Computed values

r²SCAN ΔSCF on r²SCAN+rVV10 geometries run on non-crystalline InGaZnO4 carrying 6.9 OH per nm² of surface, N atom (bonded to 2 C and Si; accepting an H bond from O) of intact adsorbed SiH(NMe2)3, surface concentration Γ = 0.86 nm⁻² (remark: not checked against measurements; one small patch, and a learned potential made the glass; the surface is metastable, as it has a lower form; at best metastable, as a reacted form is lower) finished: N 1s core-level shift relative to N bonded to 2 C and Si in gas-phase SiH(NMe2)3 = -0.46 eV, initial-state contribution to ΔEB(N 1s), referenced to the N site with one Si and 2 C neighbors in HSi[N(CH3)2]3(g) = 0.77 eV, final-state (screening) part of the N 1s shift (relative to N bonded to 2 C and Si in gaseous SiH(NMe2)3) = -1.23 eV
r²SCAN ΔSCF on r²SCAN+rVV10 geometries run on non-crystalline SiO2 carrying 4.1 OH per nm² of surface, C atom (in C7H6O; bonded to 3 C) of reacted benzaldehyde (inserted into a surface Si-O bond), surface concentration Γ = 0.69 nm⁻² (remark: not checked against measurements; one small patch, and a learned potential made the glass; the surface is metastable, as it has a lower form; other products may be lower) finished: core-level C 1s binding-energy shift (relative to C bonded to 3 C in gaseous benzaldehyde) = -0.52 eV, initial-state part of the C 1s shift (relative to C bonded to 3 C in gaseous benzaldehyde) = 0.32 eV, final-state (screening) part of the C 1s shift (relative to C bonded to 3 C in gaseous benzaldehyde) = -0.84 eV